Relaxed structures from a DFT study of Al(CH3CH(CH2)CH3)3 adsorbed on Al-terminated RuAl(100) precovered with 6.2 CO per nm²

They can include metastable forms and reference structures, such as a clean host or a free molecule. Learned potentials proposed many of the starting structures, and made any amorphous part.

A slab (Al73C22H27O10Ru54), relaxed in rev-vdW-DF2 with the first 72 atoms held:
186
Lattice="12.6974 0 0 0 12.6974 0 0 0 30" pbc="T T F"
Al 0 0 6
Al 4.233 0 6
Al 8.465 0 6
Al 2.116 2.116 6
Al 6.349 2.116 6
Al 10.581 2.116 6
Al 0 4.233 6
Al 4.233 4.233 6
Al 8.465 4.233 6
Al 2.116 6.349 6
Al 6.349 6.349 6
Al 10.581 6.349 6
Al 0 8.465 6
Al 4.233 8.465 6
Al 8.465 8.465 6
Al 2.116 10.581 6
Al 6.349 10.581 6
Al 10.581 10.581 6
Ru 2.116 0 7.496
Ru 6.349 0 7.496
Ru 10.581 0 7.496
Ru 0 2.116 7.496
Ru 4.233 2.116 7.496
Ru 8.465 2.116 7.496
Ru 2.116 4.233 7.496
Ru 6.349 4.233 7.496
Ru 10.581 4.233 7.496
Ru 0 6.349 7.496
Ru 4.233 6.349 7.496
Ru 8.465 6.349 7.496
Ru 2.116 8.465 7.496
Ru 6.349 8.465 7.496
Ru 10.581 8.465 7.496
Ru 0 10.581 7.496
Ru 4.233 10.581 7.496
Ru 8.465 10.581 7.496
Al 0 0 8.993
Al 4.233 0 8.993
Al 8.465 0 8.993
Al 2.116 2.116 8.993
Al 6.349 2.116 8.993
Al 10.581 2.116 8.993
Al 0 4.233 8.993
Al 4.233 4.233 8.993
Al 8.465 4.233 8.993
Al 2.116 6.349 8.993
Al 6.349 6.349 8.993
Al 10.581 6.349 8.993
Al 0 8.465 8.993
Al 4.233 8.465 8.993
Al 8.465 8.465 8.993
Al 2.116 10.581 8.993
Al 6.349 10.581 8.993
Al 10.581 10.581 8.993
Ru 2.116 0 10.489
Ru 6.349 0 10.489
Ru 10.581 0 10.489
Ru 0 2.116 10.489
Ru 4.233 2.116 10.489
Ru 8.465 2.116 10.489
Ru 2.116 4.233 10.489
Ru 6.349 4.233 10.489
Ru 10.581 4.233 10.489
Ru 0 6.349 10.489
Ru 4.233 6.349 10.489
Ru 8.465 6.349 10.489
Ru 2.116 8.465 10.489
Ru 6.349 8.465 10.489
Ru 10.581 8.465 10.489
Ru 0 10.581 10.489
Ru 4.233 10.581 10.489
Ru 8.465 10.581 10.489
Al 2.099 2.13 11.937
Al 10.585 6.327 11.94
Al 0.024 8.446 11.948
Al 8.445 8.454 11.93
Al 10.579 10.614 11.935
Al 8.479 0.011 11.98
Al 12.668 0.007 11.969
Al 6.373 2.138 11.985
Al 10.58 2.102 11.983
Al 8.453 4.222 11.996
Al 12.686 4.239 11.985
Al 4.24 4.275 11.984
Al 2.134 6.345 11.993
Al 6.325 6.333 11.986
Al 4.23 8.472 11.998
Al 2.139 10.553 11.965
Al 6.33 10.579 11.97
Al 4.253 12.694 11.953
Ru 4.193 2.143 13.419
Ru 10.583 8.49 13.424
Ru 8.453 10.53 13.448
Ru 0.005 10.56 13.436
Ru 2.118 12.677 13.392
Ru 6.382 0.029 13.468
Ru 0.04 2.129 13.508
Ru 0.006 6.352 13.505
Ru 8.449 6.386 13.483
Ru 6.349 8.468 13.548
Ru 4.24 10.651 13.543
Ru 10.55 0.025 13.563
Ru 2.1 4.212 13.577
Ru 6.383 4.203 13.611
Ru 10.534 4.191 13.56
Ru 4.237 6.35 13.553
Ru 2.109 8.486 13.566
Ru 8.464 2.111 14.118
Al 10.583 6.467 14.714
Al 10.603 10.569 14.738
Al 12.677 8.484 14.847
Al 0.015 12.641 14.845
Al 2.154 2.042 14.891
Al 6.046 2.085 14.947
Al 4.22 4.235 14.877
Al 2.122 6.355 14.878
Al 6.335 6.364 14.89
Al 4.229 8.492 14.869
Al 8.482 8.473 14.858
Al 6.35 10.525 14.919
Al 2.12 10.607 14.927
Al 8.445 12.402 14.937
Al 4.117 0.147 15.028
Al 10.859 2.03 15
Al 0.037 4.237 14.958
Al 8.48 4.502 15.011
C 6.363 12.426 15.492
C 10.829 4.363 15.569
C 1.812 12.435 15.638
C 8.349 2.097 15.938
O 2.694 0.742 16.219
O 5.652 0.697 16.238
O 9.822 4.624 16.41
H 10.81 0.827 16.795
C 8.866 8.317 16.834
C 12.419 8.555 16.848
C 4.142 3.996 16.883
C 2.023 6.312 16.899
C 6.386 6.368 16.909
C 4.231 8.674 16.889
H 0.438 1.689 17.141
H 10.705 2.662 17.113
O 8.239 2.115 17.155
H 8.508 12.127 17.188
C 10.999 1.666 17.508
C 12.442 1.66 18.009
O 4.083 3.848 18.023
O 1.978 6.298 18.049
O 9.088 8.168 17.955
O 12.294 8.593 17.992
O 4.226 8.758 18.036
O 6.387 6.377 18.061
H 9.829 11.475 18.164
C 8.884 12.053 18.247
H 12.549 12.177 18.159
H 12.51 3.828 18.287
H 6.125 12.404 18.354
H 7.572 10.343 18.468
Al 9.348 1.263 18.643
H 9.206 4.423 18.738
C 0.055 0.372 18.775
C 0.037 2.905 18.85
H 6.861 3.254 18.963
C 7.851 11.246 19.048
H 1.116 0.336 19.065
H 1.096 2.934 19.149
C 6.56 12.032 19.293
H 12.143 0.301 19.692
H 12.121 2.92 19.765
C 9.148 4.608 19.824
H 5.808 11.403 19.795
H 6.748 0.205 19.943
C 6.909 3.468 20.044
H 8.677 5.593 19.968
H 6.405 4.432 20.214
H 10.18 4.67 20.203
H 9.358 10.146 20.192
C 9.041 2.131 20.399
C 8.464 10.764 20.367
C 8.359 3.507 20.534
H 6.33 2.688 20.562
H 10.043 2.185 20.871
H 7.742 10.164 20.942
H 8.484 1.398 21.012
H 8.763 11.621 20.994
H 8.329 3.766 21.61

A slab (Al73C22H27O10Ru54), relaxed in rev-vdW-DF2 with the first 72 atoms held:
186
Lattice="12.6974 0 0 0 12.6974 0 0 0 30" pbc="T T F"
Al 0 0 6
Al 4.233 0 6
Al 8.465 0 6
Al 2.116 2.116 6
Al 6.349 2.116 6
Al 10.581 2.116 6
Al 0 4.233 6
Al 4.233 4.233 6
Al 8.465 4.233 6
Al 2.116 6.349 6
Al 6.349 6.349 6
Al 10.581 6.349 6
Al 0 8.465 6
Al 4.233 8.465 6
Al 8.465 8.465 6
Al 2.116 10.581 6
Al 6.349 10.581 6
Al 10.581 10.581 6
Ru 2.116 0 7.496
Ru 6.349 0 7.496
Ru 10.581 0 7.496
Ru 0 2.116 7.496
Ru 4.233 2.116 7.496
Ru 8.465 2.116 7.496
Ru 2.116 4.233 7.496
Ru 6.349 4.233 7.496
Ru 10.581 4.233 7.496
Ru 0 6.349 7.496
Ru 4.233 6.349 7.496
Ru 8.465 6.349 7.496
Ru 2.116 8.465 7.496
Ru 6.349 8.465 7.496
Ru 10.581 8.465 7.496
Ru 0 10.581 7.496
Ru 4.233 10.581 7.496
Ru 8.465 10.581 7.496
Al 0 0 8.993
Al 4.233 0 8.993
Al 8.465 0 8.993
Al 2.116 2.116 8.993
Al 6.349 2.116 8.993
Al 10.581 2.116 8.993
Al 0 4.233 8.993
Al 4.233 4.233 8.993
Al 8.465 4.233 8.993
Al 2.116 6.349 8.993
Al 6.349 6.349 8.993
Al 10.581 6.349 8.993
Al 0 8.465 8.993
Al 4.233 8.465 8.993
Al 8.465 8.465 8.993
Al 2.116 10.581 8.993
Al 6.349 10.581 8.993
Al 10.581 10.581 8.993
Ru 2.116 0 10.489
Ru 6.349 0 10.489
Ru 10.581 0 10.489
Ru 0 2.116 10.489
Ru 4.233 2.116 10.489
Ru 8.465 2.116 10.489
Ru 2.116 4.233 10.489
Ru 6.349 4.233 10.489
Ru 10.581 4.233 10.489
Ru 0 6.349 10.489
Ru 4.233 6.349 10.489
Ru 8.465 6.349 10.489
Ru 2.116 8.465 10.489
Ru 6.349 8.465 10.489
Ru 10.581 8.465 10.489
Ru 0 10.581 10.489
Ru 4.233 10.581 10.489
Ru 8.465 10.581 10.489
Al 4.25 0.001 11.945
Al 2.107 2.14 11.935
Al 8.468 8.473 11.937
Al 8.486 0.017 12.001
Al 6.363 2.134 11.996
Al 10.555 2.095 11.978
Al 8.439 4.22 11.994
Al 0.013 4.257 11.966
Al 4.251 4.25 11.995
Al 6.318 6.323 11.985
Al 10.585 6.34 11.958
Al 2.123 6.356 11.997
Al 4.222 8.44 11.979
Al 0.008 8.474 11.975
Al 2.108 10.568 11.96
Al 6.356 10.573 11.954
Al 10.603 10.595 11.977
Al 12.668 12.68 11.979
Ru 2.133 0.023 13.405
Ru 0.012 2.121 13.431
Ru 10.572 4.198 13.427
Ru 4.244 10.592 13.448
Ru 6.361 12.694 13.439
Ru 4.18 2.099 13.46
Ru 2.118 4.223 13.547
Ru 8.437 6.408 13.456
Ru 12.681 6.374 13.52
Ru 10.584 8.434 13.526
Ru 6.351 8.466 13.525
Ru 8.464 10.55 13.451
Ru 0.032 10.587 13.548
Ru 10.555 0.054 13.606
Ru 6.374 4.19 13.621
Ru 4.234 6.342 13.555
Ru 2.113 8.495 13.576
Ru 8.455 2.143 14.081
Al 10.579 10.57 14.755
Al 0.038 0.025 14.892
Al 2.09 2.11 14.92
Al 0.041 4.246 14.891
Al 4.218 4.214 14.886
Al 2.113 6.35 14.872
Al 10.545 6.314 14.867
Al 6.341 6.36 14.881
Al 4.245 8.481 14.859
Al 8.462 8.486 14.863
Al 12.694 8.48 14.901
Al 6.315 10.54 14.894
Al 2.205 10.657 14.895
Al 6.058 2.005 14.965
Al 10.849 2.163 15.033
Al 8.533 4.527 14.954
Al 8.409 12.464 14.975
Al 4.219 12.64 15.04
C 1.915 0.241 15.587
C 10.873 4.122 15.561
C 6.518 12.364 15.627
C 8.398 2.218 15.916
O 5.623 0.64 16.238
O 9.931 5.014 16.21
O 2.793 11.962 16.207
H 10.21 0.348 16.936
C 4.175 3.999 16.899
C 2.068 6.274 16.898
C 6.274 6.408 16.902
C 12.47 8.4 16.907
C 8.572 8.62 16.879
C 4.225 8.756 16.865
O 8.306 2.322 17.122
H 11.048 1.905 17.277
H 12.539 12.516 17.299
C 10.723 0.932 17.731
O 4.179 3.9 18.044
O 2.056 6.254 18.048
O 6.176 6.441 18.048
O 12.341 8.297 18.045
O 8.629 8.701 18.024
O 4.189 8.909 18.004
H 7.561 12.387 18.049
C 11.945 0.14 18.194
H 11.077 3.961 18.318
H 10.847 10.945 18.302
H 8.531 4.653 18.381
H 0.526 1.882 18.491
H 5.49 1.234 18.618
Al 9.152 1.45 18.891
C 11.535 11.553 18.916
C 0.202 0.982 19.039
C 7.892 12.618 19.083
H 11.466 5.433 19.231
H 12.413 10.937 19.16
H 1.101 0.407 19.307
C 11.157 4.38 19.334
H 9.013 6.124 19.258
C 8.727 5.067 19.383
H 8.496 11.739 19.385
C 5.801 1.243 19.673
H 6.021 11.82 19.819
H 6.363 2.176 19.856
H 11.959 3.843 19.864
H 11.011 11.781 19.859
C 6.656 0.014 19.997
H 12.41 1.312 19.969
H 7.787 5.035 19.955
C 9.827 4.272 20.087
H 4.895 1.278 20.298
C 9.384 2.816 20.317
H 8.45 2.829 20.909
H 10.123 2.32 20.985
H 9.981 4.744 21.077
C 7.054 12.688 21.476
H 7.683 0.858 21.732
H 7.625 11.778 21.718
H 6.168 0.018 22.129

A slab (Al73C22H27O10Ru54), relaxed in rev-vdW-DF2 with the first 72 atoms held:
186
Lattice="12.6974 0 0 0 12.6974 0 0 0 30" pbc="T T F"
Al 0 0 6
Al 4.233 0 6
Al 8.465 0 6
Al 2.116 2.116 6
Al 6.349 2.116 6
Al 10.581 2.116 6
Al 0 4.233 6
Al 4.233 4.233 6
Al 8.465 4.233 6
Al 2.116 6.349 6
Al 6.349 6.349 6
Al 10.581 6.349 6
Al 0 8.465 6
Al 4.233 8.465 6
Al 8.465 8.465 6
Al 2.116 10.581 6
Al 6.349 10.581 6
Al 10.581 10.581 6
Ru 2.116 0 7.496
Ru 6.349 0 7.496
Ru 10.581 0 7.496
Ru 0 2.116 7.496
Ru 4.233 2.116 7.496
Ru 8.465 2.116 7.496
Ru 2.116 4.233 7.496
Ru 6.349 4.233 7.496
Ru 10.581 4.233 7.496
Ru 0 6.349 7.496
Ru 4.233 6.349 7.496
Ru 8.465 6.349 7.496
Ru 2.116 8.465 7.496
Ru 6.349 8.465 7.496
Ru 10.581 8.465 7.496
Ru 0 10.581 7.496
Ru 4.233 10.581 7.496
Ru 8.465 10.581 7.496
Al 0 0 8.993
Al 4.233 0 8.993
Al 8.465 0 8.993
Al 2.116 2.116 8.993
Al 6.349 2.116 8.993
Al 10.581 2.116 8.993
Al 0 4.233 8.993
Al 4.233 4.233 8.993
Al 8.465 4.233 8.993
Al 2.116 6.349 8.993
Al 6.349 6.349 8.993
Al 10.581 6.349 8.993
Al 0 8.465 8.993
Al 4.233 8.465 8.993
Al 8.465 8.465 8.993
Al 2.116 10.581 8.993
Al 6.349 10.581 8.993
Al 10.581 10.581 8.993
Ru 2.116 0 10.489
Ru 6.349 0 10.489
Ru 10.581 0 10.489
Ru 0 2.116 10.489
Ru 4.233 2.116 10.489
Ru 8.465 2.116 10.489
Ru 2.116 4.233 10.489
Ru 6.349 4.233 10.489
Ru 10.581 4.233 10.489
Ru 0 6.349 10.489
Ru 4.233 6.349 10.489
Ru 8.465 6.349 10.489
Ru 2.116 8.465 10.489
Ru 6.349 8.465 10.489
Ru 10.581 8.465 10.489
Ru 0 10.581 10.489
Ru 4.233 10.581 10.489
Ru 8.465 10.581 10.489
Al 0.02 -0.001 11.957
Al 4.234 0.002 11.971
Al 2.124 2.114 11.984
Al 6.33 2.111 11.958
Al 10.611 2.125 11.957
Al 4.213 4.231 11.955
Al 8.468 4.25 11.951
Al 12.689 4.235 11.966
Al 10.575 6.348 11.973
Al 2.111 6.355 11.975
Al 6.356 6.378 11.967
Al 0.003 8.464 11.97
Al 4.23 8.472 11.974
Al 8.463 8.456 11.993
Al 2.125 10.58 11.977
Al 6.347 10.581 11.98
Al 10.578 10.557 11.962
Al 8.458 12.668 11.954
Ru 8.482 2.095 13.376
Ru 6.337 4.258 13.441
Ru 2.125 0.012 13.531
Ru 6.364 0.03 13.523
Ru 10.583 -0.001 13.454
Ru 12.694 2.114 13.543
Ru 2.111 4.228 13.506
Ru 10.538 4.231 13.51
Ru 4.226 6.372 13.506
Ru 12.691 6.367 13.52
Ru 10.582 8.438 13.529
Ru 2.112 8.468 13.549
Ru 6.348 8.466 13.536
Ru 0.017 10.566 13.509
Ru 4.234 10.575 13.521
Ru 8.452 10.591 13.53
Ru 4.258 2.122 13.575
Ru 8.459 6.319 13.562
Al 4.243 4.268 14.766
Al 12.673 4.25 14.76
Al 10.583 10.582 14.758
Al 4.257 12.682 14.805
Al 12.68 12.679 14.769
Al 8.482 0.01 14.905
Al 2.126 2.123 14.873
Al 10.573 2.114 14.899
Al 6.437 2.197 14.88
Al 8.393 4.15 14.879
Al 2.113 6.343 14.863
Al 6.33 6.344 14.865
Al 10.576 6.325 14.888
Al 4.235 8.47 14.884
Al 8.463 8.465 14.867
Al 12.69 8.467 14.885
Al 2.127 10.587 14.877
Al 6.341 10.589 14.864
C 8.717 1.887 15.576
O 7.763 2.811 16.176
C 6.528 10.796 16.825
C 1.837 2.275 16.873
C 2.123 6.076 16.87
C 10.62 6.071 16.888
C 6.332 6.198 16.878
C 8.56 8.436 16.882
C 4.222 8.519 16.901
C 12.613 8.53 16.902
C 2.093 10.835 16.885
H 4.83 2.936 17.596
H 9.83 11.365 17.612
H 10.919 1.043 17.682
H 5.03 0.51 17.837
H 8.372 0.779 17.852
O 1.593 2.401 17.989
O 10.634 5.95 18.033
O 2.123 5.951 18.016
O 6.357 6.152 18.028
O 8.601 8.374 18.031
O 2.071 10.947 18.031
O 6.669 10.911 17.982
O 4.21 8.535 18.055
O 12.581 8.543 18.054
C 5.203 3.005 18.635
H 6.304 2.954 18.586
C 9.982 11.346 18.712
C 10.968 0.955 18.784
H 10.986 10.934 18.905
C 5.032 0.488 18.95
C 8.445 0.651 18.952
H 4.923 3.994 19.032
H 11.958 0.548 19.053
H 9.245 10.649 19.137
H 10.892 1.973 19.197
H 4.263 12.443 19.234
C 9.826 0.06 19.284
H 8.396 1.691 19.338
C 4.625 1.876 19.49
H 3.524 1.969 19.455
Al 6.789 12.448 19.588
H 6.469 9.073 19.751
H 4.389 10.464 20.336
H 9.923 12.678 20.384
C 6.631 8.937 20.831
C 5.031 2.058 20.958
H 7.708 8.774 20.99
H 6.131 2.064 21.066
H 6.101 8.019 21.13
C 6.935 11.42 21.284
H 4.661 3.013 21.362
C 4.623 10.338 21.405
H 8.01 11.206 21.441
H 4.634 1.247 21.587
C 6.128 10.15 21.618
H 4.059 9.463 21.764
H 4.247 11.225 21.939
H 6.697 12.192 22.047
H 6.278 9.921 22.692

A slab (Al73C22H27O10Ru54), relaxed in rev-vdW-DF2 with the first 72 atoms held:
186
Lattice="12.6974 0 0 0 12.6974 0 0 0 30" pbc="T T F"
Al 0 0 6
Al 4.233 0 6
Al 8.465 0 6
Al 2.116 2.116 6
Al 6.349 2.116 6
Al 10.581 2.116 6
Al 0 4.233 6
Al 4.233 4.233 6
Al 8.465 4.233 6
Al 2.116 6.349 6
Al 6.349 6.349 6
Al 10.581 6.349 6
Al 0 8.465 6
Al 4.233 8.465 6
Al 8.465 8.465 6
Al 2.116 10.581 6
Al 6.349 10.581 6
Al 10.581 10.581 6
Ru 2.116 0 7.496
Ru 6.349 0 7.496
Ru 10.581 0 7.496
Ru 0 2.116 7.496
Ru 4.233 2.116 7.496
Ru 8.465 2.116 7.496
Ru 2.116 4.233 7.496
Ru 6.349 4.233 7.496
Ru 10.581 4.233 7.496
Ru 0 6.349 7.496
Ru 4.233 6.349 7.496
Ru 8.465 6.349 7.496
Ru 2.116 8.465 7.496
Ru 6.349 8.465 7.496
Ru 10.581 8.465 7.496
Ru 0 10.581 7.496
Ru 4.233 10.581 7.496
Ru 8.465 10.581 7.496
Al 0 0 8.993
Al 4.233 0 8.993
Al 8.465 0 8.993
Al 2.116 2.116 8.993
Al 6.349 2.116 8.993
Al 10.581 2.116 8.993
Al 0 4.233 8.993
Al 4.233 4.233 8.993
Al 8.465 4.233 8.993
Al 2.116 6.349 8.993
Al 6.349 6.349 8.993
Al 10.581 6.349 8.993
Al 0 8.465 8.993
Al 4.233 8.465 8.993
Al 8.465 8.465 8.993
Al 2.116 10.581 8.993
Al 6.349 10.581 8.993
Al 10.581 10.581 8.993
Ru 2.116 0 10.489
Ru 6.349 0 10.489
Ru 10.581 0 10.489
Ru 0 2.116 10.489
Ru 4.233 2.116 10.489
Ru 8.465 2.116 10.489
Ru 2.116 4.233 10.489
Ru 6.349 4.233 10.489
Ru 10.581 4.233 10.489
Ru 0 6.349 10.489
Ru 4.233 6.349 10.489
Ru 8.465 6.349 10.489
Ru 2.116 8.465 10.489
Ru 6.349 8.465 10.489
Ru 10.581 8.465 10.489
Ru 0 10.581 10.489
Ru 4.233 10.581 10.489
Ru 8.465 10.581 10.489
Al 2.111 2.103 11.94
Al 10.574 6.374 11.943
Al 6.326 10.575 11.921
Al 4.247 0.005 11.954
Al 8.487 0.012 11.964
Al 6.358 2.118 11.968
Al 10.572 2.127 11.983
Al 0.009 4.215 11.951
Al 4.235 4.246 11.971
Al 8.465 4.237 11.985
Al 2.102 6.334 11.968
Al 6.368 6.346 11.981
Al 4.257 8.45 11.962
Al 8.484 8.466 11.961
Al 12.69 8.48 11.951
Al 2.088 10.607 11.959
Al 10.568 10.583 11.979
Al 0.009 12.677 11.982
Ru 0.067 2.078 13.446
Ru 4.173 2.061 13.434
Ru 4.236 10.641 13.424
Ru 2.119 4.242 13.528
Ru 6.35 4.236 13.471
Ru 10.588 4.249 13.462
Ru 8.54 6.403 13.525
Ru 2.16 8.433 13.49
Ru 6.36 8.459 13.469
Ru 10.612 8.489 13.539
Ru 8.38 10.572 13.491
Ru 12.676 10.614 13.519
Ru 6.454 12.693 13.529
Ru 10.543 0.038 13.552
Ru 12.614 6.329 13.558
Ru 2.122 0.028 13.894
Ru 8.441 2.165 13.919
Ru 4.286 6.351 13.897
Al 0.008 4.118 14.847
Al 0.105 8.52 14.779
Al 2.136 10.488 14.759
Al 12.595 0.029 14.944
Al 6.089 2.126 14.9
Al 10.793 2.11 14.896
Al 4.196 4.031 14.882
Al 1.988 6.338 14.87
Al 4.21 8.699 14.892
Al 6.269 10.521 14.923
Al 10.575 10.651 14.889
Al 4.312 12.672 14.941
Al 2.111 2.259 15.011
Al 8.497 4.518 15.101
Al 6.609 6.33 15.065
Al 8.558 12.521 15.135
Al 10.498 6.286 15.306
Al 8.425 8.222 15.314
C 6.099 4.028 15.53
C 8.42 10.211 15.47
C 10.857 3.97 15.585
C 12.527 6.26 15.581
C 6.082 8.638 15.554
C 6.182 12.684 15.595
C 10.839 8.655 15.686
C 8.436 2.256 15.794
C 4.261 6.385 15.776
O 6.956 4.845 16.278
O 9.934 4.758 16.329
O 6.84 7.732 16.33
O 9.234 11.035 16.252
O 0.883 6.421 16.387
O 9.962 7.774 16.386
C 11.783 9.353 16.493
O 7.177 12.672 16.459
Al 1.963 0.236 16.665
H 11.86 12.125 16.707
H 3.304 4.1 16.939
H 4.238 10.507 16.937
O 8.471 2.331 16.977
O 4.165 6.417 16.961
H 0.991 2.915 17.077
C 1.969 2.401 17.182
H 1.804 9.908 17.168
C 0.026 12.523 17.297
H 4.77 2.142 17.572
H 10.015 0.391 17.67
O 12.015 9.536 17.672
C 2.991 3.412 17.758
H 0.314 11.564 17.773
H 4.213 0.088 17.926
H 2.833 8.682 17.941
C 3.729 10.687 17.908
C 3.305 12.161 17.946
H 12.053 1.777 18.044
C 2.535 9.742 17.99
H 1.744 1.755 18.058
C 4.258 2.772 18.316
C 12.057 0.724 18.38
H 1.453 4.838 18.389
C 10.601 0.297 18.595
H 4.969 3.55 18.63
C 2.317 4.301 18.808
H 5.104 9.317 18.91
H 1.962 9.892 18.919
H 5.642 11.016 18.901
H 10.546 11.942 18.916
H 2.838 12.364 18.933
C 4.762 10.361 18.991
H 4.025 2.146 19.192
H 3.025 5.046 19.198
H 10.112 0.926 19.353
C 0.099 0.635 19.721
H 1.151 0.956 19.675
H 1.965 3.686 19.654
H 4.329 10.504 19.995
H 0.09 12.293 20.087
H 12.297 1.264 20.473

A slab (Al72C10O10Ru54), relaxed in rev-vdW-DF2 with the first 72 atoms held:
146
Lattice="12.6974 0 0 0 12.6974 0 0 0 30" pbc="T T F"
Al 0 0 6
Al 4.233 0 6
Al 8.465 0 6
Al 2.116 2.116 6
Al 6.349 2.116 6
Al 10.581 2.116 6
Al 0 4.233 6
Al 4.233 4.233 6
Al 8.465 4.233 6
Al 2.116 6.349 6
Al 6.349 6.349 6
Al 10.581 6.349 6
Al 0 8.465 6
Al 4.233 8.465 6
Al 8.465 8.465 6
Al 2.116 10.581 6
Al 6.349 10.581 6
Al 10.581 10.581 6
Ru 2.116 0 7.496
Ru 6.349 0 7.496
Ru 10.581 0 7.496
Ru 0 2.116 7.496
Ru 4.233 2.116 7.496
Ru 8.465 2.116 7.496
Ru 2.116 4.233 7.496
Ru 6.349 4.233 7.496
Ru 10.581 4.233 7.496
Ru 0 6.349 7.496
Ru 4.233 6.349 7.496
Ru 8.465 6.349 7.496
Ru 2.116 8.465 7.496
Ru 6.349 8.465 7.496
Ru 10.581 8.465 7.496
Ru 0 10.581 7.496
Ru 4.233 10.581 7.496
Ru 8.465 10.581 7.496
Al 0 0 8.993
Al 4.233 0 8.993
Al 8.465 0 8.993
Al 2.116 2.116 8.993
Al 6.349 2.116 8.993
Al 10.581 2.116 8.993
Al 0 4.233 8.993
Al 4.233 4.233 8.993
Al 8.465 4.233 8.993
Al 2.116 6.349 8.993
Al 6.349 6.349 8.993
Al 10.581 6.349 8.993
Al 0 8.465 8.993
Al 4.233 8.465 8.993
Al 8.465 8.465 8.993
Al 2.116 10.581 8.993
Al 6.349 10.581 8.993
Al 10.581 10.581 8.993
Ru 2.116 0 10.489
Ru 6.349 0 10.489
Ru 10.581 0 10.489
Ru 0 2.116 10.489
Ru 4.233 2.116 10.489
Ru 8.465 2.116 10.489
Ru 2.116 4.233 10.489
Ru 6.349 4.233 10.489
Ru 10.581 4.233 10.489
Ru 0 6.349 10.489
Ru 4.233 6.349 10.489
Ru 8.465 6.349 10.489
Ru 2.116 8.465 10.489
Ru 6.349 8.465 10.489
Ru 10.581 8.465 10.489
Ru 0 10.581 10.489
Ru 4.233 10.581 10.489
Ru 8.465 10.581 10.489
Al 6.339 2.103 11.943
Al 4.206 4.232 11.945
Al 8.469 4.24 11.941
Al 10.579 6.362 11.944
Al 12.695 8.443 11.936
Al 8.483 -0.001 11.986
Al 12.695 0.015 11.992
Al 2.098 2.107 11.967
Al 10.586 2.11 12.001
Al 12.687 4.2 11.969
Al 2.117 6.338 11.953
Al 6.342 6.368 11.953
Al 4.247 8.471 11.967
Al 8.456 8.492 11.965
Al 2.136 10.575 11.95
Al 6.364 10.584 11.987
Al 10.572 10.599 11.966
Al 4.254 12.686 11.956
Ru 6.324 4.239 13.443
Ru 0.008 10.553 13.44
Ru 6.351 0.014 13.53
Ru 4.252 2.1 13.49
Ru 8.414 2.124 13.49
Ru 2.086 4.202 13.523
Ru 10.569 4.268 13.509
Ru 12.692 6.341 13.513
Ru 4.238 6.354 13.502
Ru 8.442 6.388 13.482
Ru 2.129 8.462 13.487
Ru 6.355 8.466 13.532
Ru 10.573 8.481 13.497
Ru 4.248 10.579 13.519
Ru 8.497 10.605 13.541
Ru 2.159 12.671 13.484
Ru 10.638 0.048 13.681
Ru 12.633 2.033 13.726
Al 4.239 4.228 14.745
Al 8.383 4.299 14.734
Al 0.005 8.471 14.746
Al 2.175 2.073 14.772
Al 12.676 4.25 14.787
Al 2.128 6.351 14.758
Al 10.548 6.383 14.764
Al 8.437 0.017 14.867
Al 6.337 2.141 14.862
Al 6.341 6.345 14.852
Al 4.248 8.464 14.86
Al 8.46 8.485 14.868
Al 2.178 10.514 14.852
Al 10.619 10.547 14.864
Al 6.361 10.587 14.865
Al 4.252 12.687 14.868
Al 10.264 2.405 14.971
Al 0.298 12.386 14.976
C 11.609 0.935 15.344
O 11.021 1.558 16.384
C 1.81 10.595 16.831
C 4.13 0.112 16.877
C 8.517 0.114 16.899
C 6.355 2.47 16.852
C 6.345 6.068 16.851
C 4.1 8.381 16.87
C 8.574 8.397 16.878
C 6.324 10.567 16.881
C 10.954 10.652 16.865
O 8.515 0.132 18.046
O 4.088 0.164 18.027
O 6.351 2.61 17.997
O 6.34 5.957 17.998
O 4.041 8.341 18.02
O 8.615 8.364 18.03
O 1.67 10.598 17.98
O 6.312 10.561 18.035
O 11.069 10.689 18.009
